ZrMo2Se4Te2 (space group P3m1) was studied in rev-vdW-DF2, where its average DOS within approximately ±0.2 eV of the Fermi level equals 0.495 states/eV per atom.
La₄NbAs₂Te (space group No. 10) was studied in DFT-PBEsol, where its theoretical bandgap energy equals 0.00 eV.
Within optPBE-vdW, LuHBrI (space group No. 156) (remark: doubtful: it includes the strain energy of another functional's geometry) is found to have a total energy minus that of the P3̄m1 configuration in which 10% of pairs are unlike of 0.003 meV/atom.
RbKMg₂BiSb (space group No. 39) was studied in DFT (r2SCAN) (remark: doubtful: it includes the strain energy of another functional's geometry), where its heat of formation equals -0.67 eV/atom.
Ni3Si (space group Pm-3m) (+1% biaxial strain in the (110) plane) was studied in MS-PBEl, where its average DOS within approximately ±0.2 eV of the Fermi level equals 0.562 states/eV per atom, its average Fermi velocity equals 1.606 10⁵ m/s, its strain energy per atom equals 3.017 meV/atom and its average in-plane stress (σ_xx + σ_yy)/2 (tensile > 0) equals 4.552 GPa.
Within PET-OMat-S (machine-learned potential), NaFeF₆ (space group No. 148) is found to have a lowest q = 0 optical phonon frequency ν_opt (minus sign if imaginary) of -68.65 cm⁻¹.
Within SG4, Sc₂Co₂Zn (space group No. 71) is found to have an average DOS within approximately ±0.2 eV of the Fermi level of 0.758 states/eV per atom.
Within DFT-PBEsol, FeNbF6 (space group Fm-3m) (at 1.5 GPa) is found to have a theoretical bandgap energy of 0.00 eV.